Computed values

At the r2SCAN level, MnCo3Si6 (P-3m1) shows a heat of formation of -0.36 eV per atom.
At the HSE06 level, V4Al6Ca5O24 (I4122) shows a heat of formation of -2.96 eV per atom.
According to r²SCAN+U, GaCo3Ac4O12 (P-1) has a heat of formation of -2.65 eV per atom.
At the PBEsol level, Y4KGe5 (Cmcm) shows a heat of formation of -0.79 eV per atom.
At the r2SCAN level, Pd5Ca (P6/mmm) shows a heat of formation of -0.37 eV per atom.
According to r²SCAN+rVV10, TiBa2GeO6 (Pm-3m) has a heat of formation of -2.96 eV per atom.
According to r2SCAN, GaFe3Si2 (P6/mmm) has a heat of formation of -0.21 eV per atom.
At the r2SCAN level, Zn8Be24PdTe31 (R3m) shows a heat of formation of -0.44 eV per atom.
According to r2SCAN, Na2Ca3Al8Te16 (P222) has a heat of formation of -0.90 eV per atom.
According to r2SCAN, Cr3O5 (Cmcm) has a heat of formation of -2.29 eV per atom.
According to HSE06, SnGa4ZnSi3O15 (P21/m) has a heat of formation of -2.20 eV per atom.
At the r²SCAN+rVV10 level, CdBeSe2 (P41212) shows a heat of formation of -0.76 eV per atom.
According to r2SCAN, Ti9Gd15O40 (Pm) has a heat of formation of -3.62 eV per atom.
According to r2SCAN, Ga2Hf9C6 (P-31m) has a heat of formation of -0.86 eV per atom.
At the r2SCAN level, Ra3Ge4Se (I4/mcm) (no spin) shows a heat of formation of -0.99 eV per atom.
At the r2SCAN level, ReW2 (C2/m) shows a heat of formation of 0.06 eV per atom.
According to r2SCAN, Al2RuFe2Si3 (P-1) has a heat of formation of -0.39 eV per atom.
According to r2SCAN, Cu6CsO8 (Pmmm) has a heat of formation of -0.81 eV per atom.
At the r2SCAN level, Al8GaCu3O15 (Cm) shows a heat of formation of -2.71 eV per atom.
At the r2SCAN level, YLiF4 (Ia-3d) shows a heat of formation of -3.94 eV per atom.
According to r²SCAN+rVV10, Pd5Lu3 (Cmcm) has a heat of formation of -0.97 eV per atom.
According to r2SCAN, NiPS (P213) has a heat of formation of -0.42 eV per atom.
At the r2SCAN level, Al2BeGeN4 (I-4) shows a heat of formation of -1.16 eV per atom.
At the r2SCAN level, Ga2Zn2S5 (C2) shows a heat of formation of -0.87 eV per atom.
At the r²SCAN+rVV10 level, Ru2ScSi2 (I4/mmm) shows a heat of formation of -0.84 eV per atom.
According to HSEsol, Na2S2O7 (C2) has a heat of formation of -1.73 eV per atom. In experiments on Na2S2O7 (P-1), the formation enthalpy is -1925.1 kJ/mol (298 K).
At the r2SCAN level, PaDyO4 (P42/mmc) shows a heat of formation of -4.04 eV per atom.
According to r2SCAN, Al2CS (C222) has a heat of formation of -0.70 eV per atom.
At the r2SCAN level, MnAs2O6 (P-31m) shows a heat of formation of -1.53 eV per atom.
According to r2SCAN, TaAg3Te4 (Pm) (NM calculation) has a heat of formation of -0.06 eV per atom.
At the r2SCAN level, Ga2CaO4 (Fd-3m) shows a heat of formation of -2.37 eV per atom.
At the HSE06 level, In5SbAs4 (I-4) shows a heat of formation of -0.31 eV per atom.